orthorhombic Ga<sub>4</sub>IrPtSc<sub>2</sub> [No. 38] by r2SCAN → volume 16.8 Å³/atom
tetragonal Ga<sub>4</sub>LuTi<sub>2</sub> [No. 139] by r2SCAN → electrons per atom (filled shells, Lu 5d) 2.3, band centre from the Fermi level (filled shells, Lu 5d) -2.48 eV, electrons per atom (filled shells, Lu 4f) 14, band centre from the Fermi level (filled shells, Lu 4f) -4.87 eV, electrons per atom (filled shells, Ti 3d) 2.9, band centre from the Fermi level (filled shells, Ti 3d) -1.56 eV
trigonal CsH<sub>6</sub>IrZn [No. 149] by r2SCAN → energy above hull 0.0 meV/atom, cohesive energy 2.87 eV/atom, density 5.42 g/cm³, formation energy with spin-orbit coupling -0.283 eV/atom
tetragonal Al<sub>4</sub>FeSc<sub>2</sub>Si<sub>2</sub> [No. 139] by r2SCAN → plasma frequency 2.58 eV, rms Fermi velocity 3.22 ×10⁵ m/s, resistivity times mean free path 26.0 ×10⁻¹⁶ Ω m², lowest plasma frequency 2.53 eV, highest plasma frequency 2.60 eV, resistivity times mean free path along best axis 24.3 ×10⁻¹⁶ Ω m²